DFT results

- Heusler TiRu2Al: DFT (LDA) energy of formation -0.73 eV per atom
- BaW2O6 (C2/m): DFT-HSE06 energy of formation -2.37 eV per atom
- BaSrSi (F-43m): DFT-PBEsol energy of formation -0.32 eV per atom
- Sr2ScTaO6 (P4/mmm): WC energy of formation -3.25 eV per atom
- Y2InGe (Amm2): DFT-r2SCAN energy of formation -0.81 eV per atom
- Mg2GeZnO4 (Pmm2): DFT-HSE06 (remark: doubtful: it includes the strain energy of another functional's geometry) energy of formation -1.80 eV per atom
- ordered Hf0.5Ti0.5B2 (Pmmm): DFT-r2SCAN energy of formation -1.07 eV per atom
- Pt2MgGa (P4/mmm): LAK (remark: doubtful: it includes the strain energy of another functional's geometry) energy of formation -0.75 eV per atom
- Ag2ZnTiTe4 (I-4): r²SCAN+SOC (remark: doubtful: it includes the strain energy of another functional's geometry) energy of formation -0.40 eV per atom
- KLa2RuO6 (C2/m): DFT-HSE06 (remark: not the ground state) energy of formation -2.35 eV per atom
- BeCdZn3Se5 (Imm2): DFT-PBEsol energy of formation -0.65 eV per atom
- ordered Cs2Sr2As0.5P0.5Bi (I4mm): MACE-MPA-0 (machine-learned potential) energy of formation -0.73 eV per atom
- SrPbTe2 (R-3m): PET-OMat-S (machine-learned potential) energy of formation -1.06 eV per atom
- NbV3Pd8 (C2/m): PET-OMat-S (machine-learned potential) energy of formation -0.31 eV per atom
- NbRuSi (P-6m2): WC energy of formation -0.58 eV per atom
- MgB2GeO6 (R-3): DFT (LDA) energy of formation -2.64 eV per atom
- ordered WReS3.5Se0.5 (P3m1): r²SCAN+D3(BJ) energy of formation -0.67 eV per atom
- Ta3HfC4 (Pmmm): WC energy of formation -0.84 eV per atom
- Cu3Sn (P63/mmc): MS1 energy of formation -0.04 eV per atom [measured: Cu3Sn (ε): formation enthalpy = -30 kJ/mol]
- ordered Mg0.5Zn0.5SnAs2 (I-4): PET-OMAD-S (machine-learned potential) energy of formation -0.20 eV per atom
- CaScCu2Ga2 (P-3m1): N12 energy of formation -0.42 eV per atom
- ZrInAl2 (P4/mmm): DFT-HSE06 energy of formation -0.38 eV per atom
- Ag2Ga3 (P-3m1): DFT-HSE06 energy of formation 0.08 eV per atom
- Na2CdGeS4 (I-4): MACE-MPA-0 (machine-learned potential) energy of formation -0.79 eV per atom